{"formula": "wurtzite InN", "sg": "P63mc", "experimental value": "electron mass = 0.07 m_e (wurtzite, band-edge, recommended value)", "xc": "HSE06 with spin-orbit coupling where it matters, over all directions", "m_e* [m_e]": 0.08}
{"formula": "KLi₂YP₂", "sg": "P3̄m1", "xc": "HSE06 with spin-orbit coupling where it matters, over all directions", "m_e* [m_e]": 0.80}
{"formula": "YIn₁₁N₁₂", "sg": "Pmc2₁", "xc": "HSE06 with spin-orbit coupling where it matters, over all directions", "m_e* [m_e]": 0.13}
{"formula": "Be4Si3P2Se3", "sg": "P-4m2", "xc": "HSE06 with spin-orbit coupling where it matters, over all directions", "m_e* [m_e]": 0.33}
{"formula": "RbNaNb₂Se₄", "sg": "P6₃/mmc", "case": "carriers: electrons", "xc": "HSE06 with spin-orbit coupling where it matters, over all directions", "m_e* [m_e]": 0.77}
{"formula": "Li₂GeS₃ (lithium metathiogermanate)", "sg": "P6₁", "xc": "r2SCAN, without spin-orbit coupling, over all directions", "m_e* [m_e]": 0.92}
{"formula": "SrY₂H₄O₂", "sg": "I4/mmm", "xc": "r2SCAN, without spin-orbit coupling, over all directions", "m_e* [m_e]": 1.00}
{"formula": "GaGeSe", "sg": "R3̄m", "xc": "HSE06 with spin-orbit coupling where it matters", "m_e* [m_e]": 0.12}